compound & space group & system & theory & remark & on-site force constant of Au (softest direction) [eV/Å²] & on-site force constant of Au (intermediate direction) [eV/Å²] & on-site force constant of Au (stiffest direction) [eV/Å²] \\
\hline
zinc-blende GeSi & F-43m & interstitial Au, ordered model, charge +1 & PBEsol & rough, as an atom is too loosely held to be harmonic & 1.2 & 10.3 & 10.3 \\